Ru₂NiSn₃ (Cmmm, orthorhombic) (with the lattice vectors of Fe₂NiSn₃) was studied in r2SCAN meta-GGA, where its bulk modulus K equals 175 GPa. Within PET-MAD-S 1.6 (machine-learned potential), YZr₂Rh₄Zn (R3̄m, rhombohedral) is found to have a bulk modulus K of 145 GPa. Sc₂Rh₄ZnAl (R3̄m, rhombohedral) was studied in PET-OMat-S (machine-learned potential), where its bulk modulus K equals 153 GPa. Within HSE03, LaCoZn₆ (P4/mmm, tetragonal) (remark: not the ground state) is found to have a bulk modulus K of 66 GPa. Within HSE06 hybrid DFT, EuCu₂Al (R3̄m, rhombohedral) is found to have a bulk modulus K of 51 GPa. La2S2Se (R-3m) was studied in PET-OMat-S+D3(BJ) (machine-learned potential), where its bulk modulus K equals 47 GPa. 1T-TiSe2 (P-3m1) was studied in rev-vdW-DF2, where its bulk modulus K equals 39 GPa. Sc₃HfAg₄ (P4/mmm, tetragonal) was studied in DFT (PBEsol), where its bulk modulus K equals 99 GPa. SbBSe (R3̄m, rhombohedral) was studied in rVV10, where its bulk modulus K equals 50 GPa. Nb₂Ir₂GaBi (I4̄2d, tetragonal) was studied in DFT (PBEsol), where its bulk modulus K equals 179 GPa. Within WC, VCoGe (P4/nmm, tetragonal) is found to have a bulk modulus K of 166 GPa. SrPt₂SiGe (I4mm, tetragonal) was studied in DFT (PBEsol), where its bulk modulus K equals 96 GPa. Within PET-OMat-S (machine-learned potential), ScHfZr₆ (P6̄m2, hexagonal) is found to have a bulk modulus K of 88 GPa. ZrNiGe₂ (P4/nmm, tetragonal) was studied in MACE-MPA-0 (machine-learned potential), where its bulk modulus K equals 117 GPa. Within PET-MAD-S 1.6 (machine-learned potential), YScGa6 (P4/mmm) is found to have a bulk modulus K of 62 GPa. Within MACE-MPA-0+D3(BJ) (machine-learned potential), Ba₂Ag₂S₂Se (C2/m, monoclinic) is found to have a bulk modulus K of 39 GPa. Within r2SCAN meta-GGA, ordered In₀.₅Al₀.₅Sb₀.₅As₀.₅ (P3m1, trigonal) is found to have a bulk modulus K of 57 GPa. Within MACE-MPA-0 (machine-learned potential), Sc₃Tl (Pm3̄m, cubic) is found to have a bulk modulus K of 60 GPa. UAl₃ (uranium trialuminide) (Pm3̄m, cubic) was studied in DFT (PBEsol), where its bulk modulus K equals 94 GPa. CaMnAl₆ (P4/mmm, tetragonal) was studied in DFT-LDA, where its bulk modulus K equals 76 GPa. Within PET-OMat-S (machine-learned potential), Mg₄Pt₂PdIn (R3̄m, rhombohedral) (with the lattice vectors of Mg₄Pt₂PdAg) is found to have a bulk modulus K of 110 GPa. Within DFT (PBEsol), NiAg₄ (Immm, orthorhombic) (with the lattice vectors of AuAg₄) is found to have a bulk modulus K of 81 GPa. BeHg₅Te₆ (P3m1, trigonal) was studied in PET-OMat-S (machine-learned potential), where its bulk modulus K equals 35 GPa. Ga4As3P (P-43m) was studied in DFT (PBEsol), where its bulk modulus K equals 73 GPa.